With r²SCAN+D3(BJ), we obtain for In₅Ga₃Se₆S₂ in P3m1 a formation energy from the elements of -0.68 eV/atom.